Simulation summary

We ran BEEF-vdW on MgZn3Ga2 (Immm) and found that its electronic density of states near the Fermi level (within about 0.4 eV) is 0.288 states/eV per atom.